crystal	symmetry	theory	interband ε2 (3 eV)	interband ε2 (5 eV)
trigonal ordered W0.5Mo0.5Be2	P-3m1, No. 164	r²SCAN	22	10